Computed values

## ZnInGaO4 [R3m], Y on Ga's site
r2SCAN meta-GGA results
remark: this charge state isn't settled
r$_{min}$(Y–O), charge state q = +1: 2.10 angstrom
Y displacement from the ideal lattice site, charge state +1: 0.04 angstrom